DFT results

| compound | space group | functional | result |
|---|---|---|---|
| B2 RhMg | - | DFT-r2SCAN | unscreened plasma energy ħω_pl 7.2 eV; root mean square electron velocity on the Fermi surface 0.81 ×10⁶ m/s; spin-summed density of states at the Fermi energy 0.45 per eV per atom; electron-phonon interaction constant λ_el-ph 0.19; transport EPC parameter 0.20; phonon energy ħω where cumulative λ_tr(ω) reaches λ_tr/2 14 meV |
| LaIrIn5 intermetallic | P4/mmm, no. 123 | PBEsol + SOC | plasma frequency along the a axis 4.8 eV; plasma energy along the c axis 3.7 eV |
| TbPdSn intermetallic | Pnma, no. 62 | DFT-r2SCAN | plasma frequency along the a axis 3.5 eV; ω_p (E ∥ b) 4.2 eV; plasma energy along the c axis 3.5 eV |
| YScPt2Ga2 | P-3m1 | PBEsol + SOC | unscreened plasma energy ħω_pl 4.7 eV; root mean square electron velocity on the Fermi surface 0.58 ×10⁶ m/s; spin-summed density of states at the Fermi energy 0.46 per eV per atom; electron-phonon interaction constant λ_el-ph 0.62; transport EPC parameter 0.70; phonon energy ħω where cumulative λ_tr(ω) reaches λ_tr/2 7.6 meV |
| Ti2C (titanium carbide) | Fd-3m, no. 227 | DFT-r2SCAN | unscreened plasma energy ħω_pl 2.7 eV; root mean square electron velocity on the Fermi surface 0.31 ×10⁶ m/s; spin-summed density of states at the Fermi energy 0.39 per eV per atom; electron-phonon interaction constant λ_el-ph 0.18; transport EPC parameter 0.22; phonon energy ħω where cumulative λ_tr(ω) reaches λ_tr/2 32 meV |
| shandite-type Pb2Rh3Se2 | - | DFT-r2SCAN | unscreened plasma energy ħω_pl 2.6 eV; root mean square electron velocity on the Fermi surface 0.35 ×10⁶ m/s; spin-summed density of states at the Fermi energy 0.41 per eV per atom; electron-phonon interaction constant λ_el-ph 0.48; transport EPC parameter 0.53; phonon energy ħω where cumulative λ_tr(ω) reaches λ_tr/2 8.2 meV |
| Ru3Al2B2 | Cmmm | DFT-r2SCAN | unscreened plasma energy ħω_pl 4.0 eV; root mean square electron velocity on the Fermi surface 0.44 ×10⁶ m/s; spin-summed density of states at the Fermi energy 0.36 per eV per atom; electron-phonon interaction constant λ_el-ph 0.98; transport EPC parameter 0.90; phonon energy ħω where cumulative λ_tr(ω) reaches λ_tr/2 14 meV |
| NiGa2 intermetallic | I4/mmm, no. 139 | DFT-r2SCAN | unscreened plasma energy ħω_pl 6.7 eV; root mean square electron velocity on the Fermi surface 0.86 ×10⁶ m/s; spin-summed density of states at the Fermi energy 0.35 per eV per atom; electron-phonon interaction constant λ_el-ph 0.39; transport EPC parameter 0.39; phonon energy ħω where cumulative λ_tr(ω) reaches λ_tr/2 15 meV |
| Ta3W | Immm | DFT-r2SCAN | plasma frequency along the a axis 7.9 eV; ω_p (E ∥ b) 6.8 eV; plasma energy along the c axis 5.7 eV |
| Y2Ni2Sn intermetallic | Immm, no. 71 | DFT-r2SCAN | plasma frequency along the a axis 4.1 eV; ω_p (E ∥ b) 2.9 eV; plasma energy along the c axis 3.8 eV |
| V4Al3 intermetallic | I4/mmm, no. 139 | DFT-r2SCAN | unscreened plasma energy ħω_pl 4.0 eV; root mean square electron velocity on the Fermi surface 0.41 ×10⁶ m/s; spin-summed density of states at the Fermi energy 0.51 per eV per atom; electron-phonon interaction constant λ_el-ph 0.30; transport EPC parameter 0.30; phonon energy ħω where cumulative λ_tr(ω) reaches λ_tr/2 29 meV |
| TmMgIn intermetallic | P-62m, no. 189 | DFT-r2SCAN | unscreened plasma energy ħω_pl 2.1 eV; root mean square electron velocity on the Fermi surface 0.56 ×10⁶ m/s; spin-summed density of states at the Fermi energy 0.13 per eV per atom; electron-phonon interaction constant λ_el-ph 0.09; transport EPC parameter 0.10; phonon energy ħω where cumulative λ_tr(ω) reaches λ_tr/2 11 meV |
| Y3PdPt2In3 intermetallic | P-62m, no. 189 | DFT-r2SCAN | unscreened plasma energy ħω_pl 4.0 eV; root mean square electron velocity on the Fermi surface 0.40 ×10⁶ m/s; spin-summed density of states at the Fermi energy 0.85 per eV per atom; electron-phonon interaction constant λ_el-ph 0.66; transport EPC parameter 0.63; phonon energy ħω where cumulative λ_tr(ω) reaches λ_tr/2 13 meV |
| NbV2C (niobium vanadium carbide) | Cmcm, no. 63 | DFT-r2SCAN | unscreened plasma energy ħω_pl 4.0 eV; root mean square electron velocity on the Fermi surface 0.42 ×10⁶ m/s; ω_log 31 meV; root-mean-square phonon energy ħω_2 weighted by electron–phonon coupling 36 meV; electron-phonon coupling constant λ times mean square phonon energy 320 meV²; phonon energy at 50% of the integrated e-ph coupling strength λ 32 meV |
| TbPtSn intermetallic | Pnma, no. 62 | DFT-r2SCAN | plasma frequency along the a axis 3.0 eV; ω_p (E ∥ b) 4.7 eV; plasma energy along the c axis 3.4 eV |
| SrPdSn3 intermetallic | I4mm, no. 107 | DFT-r2SCAN | plasma frequency along the a axis 5.0 eV; plasma energy along the c axis 3.9 eV |
| CsCl-type BeTi | - | DFT-r2SCAN | unscreened plasma energy ħω_pl 2.5 eV; root mean square electron velocity on the Fermi surface 0.35 ×10⁶ m/s; spin-summed density of states at the Fermi energy 0.24 per eV per atom; electron-phonon interaction constant λ_el-ph 0.11; transport EPC parameter 0.14; phonon energy ħω where cumulative λ_tr(ω) reaches λ_tr/2 22 meV |
| Sc3S4 | C2/m | DFT-r2SCAN | unscreened plasma energy ħω_pl 3.2 eV; root mean square electron velocity on the Fermi surface 0.51 ×10⁶ m/s; spin-summed density of states at the Fermi energy 0.31 per eV per atom; electron-phonon interaction constant λ_el-ph 0.27; transport EPC parameter 0.32; phonon energy ħω where cumulative λ_tr(ω) reaches λ_tr/2 23 meV |
| ScGe2 (scandium germanide) | Cmcm, no. 63 | DFT-r2SCAN | unscreened plasma energy ħω_pl 5.6 eV; root mean square electron velocity on the Fermi surface 0.77 ×10⁶ m/s; ω_log 17 meV; root-mean-square phonon energy ħω_2 weighted by electron–phonon coupling 19 meV; electron-phonon coupling constant λ times mean square phonon energy 190 meV²; phonon energy at 50% of the integrated e-ph coupling strength λ 17 meV |
| NbTe3 | Cmcm | PBEsol + SOC | plasma frequency along the a axis 4.1 eV; ω_p (E ∥ b) 1.6 eV; plasma energy along the c axis 2.4 eV |
| TmAl intermetallic | Pbcm, no. 57 | DFT-r2SCAN | unscreened plasma energy ħω_pl 2.5 eV; root mean square electron velocity on the Fermi surface 0.29 ×10⁶ m/s; spin-summed density of states at the Fermi energy 0.63 per eV per atom; electron-phonon interaction constant λ_el-ph 0.38; transport EPC parameter 0.40; phonon energy ħω where cumulative λ_tr(ω) reaches λ_tr/2 12 meV |
| SrYSn6 | P4/mmm | PBEsol + SOC | unscreened plasma energy ħω_pl 5.9 eV; root mean square electron velocity on the Fermi surface 0.86 ×10⁶ m/s; spin-summed density of states at the Fermi energy 0.46 per eV per atom; electron-phonon interaction constant λ_el-ph 0.71; transport EPC parameter 0.72; phonon energy ħω where cumulative λ_tr(ω) reaches λ_tr/2 8.3 meV |
| Sc3NiPt2In3 | P-62m | DFT-r2SCAN | plasma frequency along the a axis 3.1 eV; plasma energy along the c axis 5.3 eV |
| SrPd4P2 (strontium palladium phosphide) | P42/mnm, no. 136 | DFT-r2SCAN | unscreened plasma energy ħω_pl 3.6 eV; root mean square electron velocity on the Fermi surface 0.44 ×10⁶ m/s; spin-summed density of states at the Fermi energy 0.43 per eV per atom; electron-phonon interaction constant λ_el-ph 0.45; transport EPC parameter 0.54; phonon energy ħω where cumulative λ_tr(ω) reaches λ_tr/2 11 meV |